intermediate local minimum on the potential energy surface of the gas-phase protolysis RhF6 + HI → RhF5I + HF, quartet, whose only reacting bonds are the old Rh-F and the new H-F by PW6B95-D3(BJ)//ωB97X-D3(BJ) (remark: not checked against measurements) → ΔH(298 K) relative to separated reactants -242.2 kJ mol⁻¹
bare Co(0001) surface, Cl atom (in Cl2Si; bonded to Si; one of 2 alike) of reacted SiH2Cl2 (split into Cl2Si (on Co) and 2 × H (on Co)), surface concentration Γ = 1.19 nm⁻² by r2SCAN ΔSCF on r2SCAN+rVV10 geometries (remark: its lab check passed, but had no case like this; other products may be lower) → Cl 2p3/2 BE (vs. EF, one-point calibration to experiment) 199.02 eV
β-Si3N4 in P63/m, vacancy of N, charge +2, spin 1/2, on the N site with 3 Si at a mean 1.73 Å, about Cs symmetry, nucleus: N with 3 Si at 1.68 to 1.76 Å, 3.79 Å from the atom with the most spin, mean of 2 alike by DFT-HSE06 (remark: this charge is never the stable one) → ¹⁴N isotropic hyperfine coupling constant 4.06 MHz, nitrogen-14 anisotropic hyperfine parameter (A∥ − a)/2 1.13 MHz, ¹⁴N nuclear quadrupole coupling constant -2.19 MHz, quadrupole asymmetry parameter 0.26, local spin population from Voronoi analysis 0.021 electrons, s-projected spin magnetization within the atom's PAW sphere 0.002 electrons
Cl-terminated Si(100)-(2×1), one Cl per surface dimer atom, Mo(CO)6 adsorbed, lateral cell area 1.18 nm², under 10 Pa of gas by transition-state theory on ωB97M-V//r2SCAN+rVV10 (remark: not checked against measurements) → log10(θ) at adsorption-desorption equilibrium for the intact molecule, 250 °C, reactions ignored -9.8
gas-phase reaction Ru(EtCp)Me(CO)2 → Ru(EtCp)Me(CO) + CO by a collision-limit estimate on ωB97M-V//PBE0-D3(BJ) (remark: not checked against measurements) → upper bound on log10(k∞/s⁻¹) at 200 °C -2.5, upper bound on log10(k∞/s⁻¹) at 300 °C 1.1, upper bound on log10(k∞/s⁻¹) at 400 °C 3.7
fluorite-type yttrium dihydride, at the r2SCAN equilibrium geometry by HSE06 + Boltzmann transport with a constant mean free path (remark: the same calculation in r2SCAN missed its lab check) → ordinary Hall coefficient R0 in the weak-field limit at 295 K (negative for electron-like carriers) 0.125 ×10⁻¹⁰ m³/C
clean monoclinic HfO2(-111) surface, In atom (bonded to 3 C, and to O of the surface) of intact adsorbed InMe3, surface concentration Γ = 0.76 nm⁻² by r2SCAN+rVV10 → length of the shortest indium–carbon bond 2.16 Å, longest In–C bond length 2.31 Å, In–O(surf) bond length 2.16 Å, vertical distance above the highest heavy atom of the adsorbate-free surface 2.0 Å
an isolated pair of neutral Mo and Pb atoms, lowest electronic state found, positive if the Pb end is positive by scalar-relativistic r2SCAN → dipole moment at R = 1.5 Å -1.43 D, dipole moment at R = 1.6 Å -0.43 D, dipole moment at R = 1.8 Å -0.86 D, dipole moment at R = 2 Å -1.20 D, dipole moment at R = 2.2 Å -1.47 D, dipole moment at R = 2.4 Å -1.70 D
β-gallium oxide in C2/m, monoclinic, substitutional magnesium on the gallium site (Mg_Ga), charge +1, spin 1, on the Ga site with 6 O at a mean 2.00 Å, about C1 symmetry, nucleus: Ga with 4 O at 1.81 to 1.90 Å, 4.58 Å from the atom with the most spin by PBEsol on HSE06 geometries → nuclear quadrupole coupling constant (NQCC) of gallium-69 26.5 MHz, local spin population from Voronoi analysis -0.003 electrons
amorphous InGaZnO4 of low density (5.53 g/cm³), O atom (neighbours Ga at 1.82 Å (which has 3 O), Ga at 1.88 Å (3 O), Zn at 2.01 Å (4 O); 2.4 Å from the defect) at an O vacancy holding one H (charge 0; as H on metal; the missing O was bonded to 1 In and 2 Ga; nearest metals Ga at 1.6 Å, In at 2.1 Å, Ga at 2.4 Å, In at 3.5 Å and Zn at 3.5 Å) by HSE06 on r2SCAN geometries (remark: a learned potential made the glass; this form is never the stable one in HSE06) → s-projected atomic spin population (PAW sphere) 0.005 electrons, p-orbital spin population in the atom's PAW sphere 0.053 electrons
gaseous BCl2Br, name: bromodichloroborane by PBE0-D3(BJ)//ωB97X-D3(BJ) → VIE 10.79 eV, adiabatic ionization energy 10.66 eV
product adduct in the gas-phase ligand-exchange reaction of RhCl(PF3)2 with AlI3 to give RhI(PF3)2 and AlClI2, 2S+1 = 1 by ωB97X-D3(BJ) → ΔS(298 K, 1 bar) relative to separated reactants -185.3 J/(mol K), bond length d_Rh–I of the additional bond between the two reacting species 2.67 Å, bond order (Mayer) of the additional Rh···I bonding interaction between the reactants 0.64, q_Hirshfeld (first reactant fragment) -0.05 e